amorphous In-Ga-Zn oxide (In:Ga:Zn = 10:1:1), In atom (bonded to 4 O; to 5 O without the defect; 2.55 Å from the defect) at an O vacancy (charge +2; the missing O was bonded to 4 In; nearest metals In at 2.1 Å, In at 2.2 Å, In at 2.5 Å, In at 2.6 Å and Zn at 3.4 Å) | LAK on r²SCAN geometries (remark: such values missed their lab check, which had only other elements; a learned potential made the glass) | ¹¹⁵In nuclear quadrupole coupling constant (C_Q) 135 MHz
a-InGaO (In:Ga = 2:1), In atom (bonded to 4 O; 3.99 Å from the defect) at an O vacancy (charge +2; the missing O was bonded to 3 In and 1 Ga; nearest metals In at 2.3 Å, Ga at 2.4 Å, In at 2.5 Å, In at 3.2 Å and Ga at 3.5 Å) | DFT (r2SCAN) (remark: such values missed their lab check, which had only other elements; a learned potential made the glass) | ¹¹⁵In nuclear quadrupole coupling constant (C_Q) -208 MHz | asymmetry ηQ of the quadrupole coupling tensor 0.83
amorphous indium gallium zinc oxide with an atomic ratio of In:Ga:Zn = 3:1:1, In atom (bonded to 5 O at 2.04 to 2.20 Å), quenched structure 6, no defects | HSE06 on r²SCAN geometries (remark: such values missed their lab check, which had only other elements; a learned potential made the glass) | ¹¹⁵In nuclear quadrupole coupling constant (C_Q) 340 MHz
a-InGaO (In:Ga = 3:1), In atom (bonded to 5 O; 3.91 Å from the defect) at interstitial H (charge +1; as a hydroxyl; nearest metals In at 2.4 Å, In at 2.6 Å, In at 2.6 Å, In at 2.8 Å and In at 2.9 Å) | LAK on r²SCAN geometries (remark: such values missed their lab check, which had only other elements; a learned potential made the glass) | ¹¹⁵In nuclear quadrupole coupling constant (C_Q) 258 MHz
a-InZnO (In:Zn = 5:1), In atom (neighbours O at 2.14, 2.15, 2.20, 2.33 and 2.41 Å; H at 1.77 Å; nearest metal Zn at 3.06 Å; 1.77 Å from the defect) at interstitial H (charge -1; as H on metal; nearest metals In at 1.8 Å, In at 1.9 Å, In at 3.0 Å, In at 3.5 Å and Zn at 3.6 Å) | DFT (r2SCAN) (remark: such values missed their lab check, which had only other elements; a learned potential made the glass; usually not the lowest form at this charge; the sign means little, as η is near 1) | ¹¹⁵In nuclear quadrupole coupling constant (C_Q) -209 MHz | asymmetry ηQ of the quadrupole coupling tensor 0.99
a-InGaO (In:Ga = 1:2), In atom (bonded to 6 O; 3.95 Å from the defect) at interstitial H (charge +1; as a hydroxyl; nearest metals Ga at 2.4 Å, Ga at 2.5 Å, In at 3.0 Å, Ga at 3.2 Å and Ga at 3.3 Å) | DFT (r2SCAN) (remark: such values missed their lab check, which had only other elements; a learned potential made the glass; includes a lasting rearrangement of the glass) | ¹¹⁵In nuclear quadrupole coupling constant (C_Q) 136 MHz | asymmetry ηQ of the quadrupole coupling tensor 0.68
a-InZnO (In:Zn = 2:1), In atom (bonded to 5 O; to 6 O without the defect; 2.75 Å from the defect) at an O vacancy holding two H (charge 0; as two H on metals; the missing O was bonded to 4 In; nearest metals In at 2.1 Å, In at 2.3 Å, In at 2.4 Å, In at 2.8 Å and Zn at 3.7 Å) | DFT (r2SCAN) (remark: such values missed their lab check, which had only other elements; a learned potential made the glass) | ¹¹⁵In nuclear quadrupole coupling constant (C_Q) -120 MHz | asymmetry ηQ of the quadrupole coupling tensor 0.48
amorphous indium gallium zinc oxide with an atomic ratio of In:Ga:Zn = 3:2:1, In atom (bonded to 6 O at 2.12 to 2.26 Å), quenched structure 4, no defects | HSE06 on r²SCAN geometries (remark: such values missed their lab check, which had only other elements; a learned potential made the glass) | ¹¹⁵In nuclear quadrupole coupling constant (C_Q) 208 MHz